Calculated properties

[DFT-r2SCAN] oxygen-vacancy–hydrogen complex near the interface of an amorphous ZrO2 film on amorphous Al2O3, within non-crystalline Al2O3, 0.9 Å from interface no. 1 (remark: one site in one model; includes a wider rearrangement of the stack; a lower structure may be missing; the passivant doesn't stay bonded at the defect; a nearby site is lower; a lower state of another sort isn't counted; its depth differs with its charge; not checked against measurements): passivation energy with respect to molecular H2 for E_F at midgap of amorphous ZrO2 (exothermic < 0) = 0.09 eV
[DFT-HSE06] H-decorated V_N near the interface between Si3N4 and the polar GaN surfaces, in the GaN, 6.0 Å away from interface 2 with Si3N4, nitrogen face (000-1) (remark: one site in one model; the passivant doesn't stay bonded at the defect; not checked against measurements): energy of reaction for passivation, with the atomic chemical potential fixed by H2 molecules and E_F at the centre of the GaN band gap (negative if energy is released) = 0.27 eV
[DFT-r2SCAN] near-interface C_O plus H in an a-SiO2/a-InGaZnO4 stack, within non-crystalline SiO2, 1.2 Å from interface no. 1 (remark: one site in one model; includes a wider rearrangement of the stack; an unsure charge correction; the passivant doesn't stay bonded at the defect; not checked against measurements): passivation energy with respect to molecular H2 for E_F at midgap of amorphous InGaZnO4 (exothermic < 0) = -0.93 eV
[DFT-r2SCAN] N on Si's site with added H near the interface of nitrided SiO2 on 4H-SiC(11-20), 2.3 Å into the 4H-SiC from interface 1 (remark: one site in one model; includes a wider rearrangement of the stack; the passivant doesn't stay bonded at the defect; not checked against measurements): passivation reaction energy referenced to H2 molecules, with the Fermi level at midgap of 4H-SiC (negative = exothermic) = -0.78 eV
[DFT-HSE06] H-decorated V_N near the interface between SiO2 and the polar GaN surfaces, in the GaN, 5.9 Å away from interface 2 with SiO2, nitrogen face (000-1) (remark: one site in one model; the passivant doesn't stay bonded at the defect; not checked against measurements): energy of reaction for passivation, with the atomic chemical potential fixed by H2 molecules and E_F at the centre of the GaN band gap (negative if energy is released) = 0.15 eV